Calculated properties

Q: What does SevenNet-0 (machine-learned potential) give for a S_O center (site 2 of 3) in BaO6Cl2 [Fdd2] (site fraction 1/24)?
A: The substitutional energy is 1.94 eV.

Q: What does r²SCAN give for LaAgAl4Ge2 [R-3m]?
A: The unit-cell edge length a is 4.252 Å and the c lattice constant is 32.05 Å.

Task: estimate the PBEsol result for a neutral Mg_Ni center in GaNi2Mg3 [Fd-3m] (24-atom supercell).
Answer: density of states within about 0.4 eV of the Fermi energy 0.425 states/eV per atom

Task: estimate the PBEsol result for SnMg4Sb [P4/mmm] (remark: doubtful).
Answer: density of states within about 0.4 eV of the Fermi energy 0.381 states/eV per atom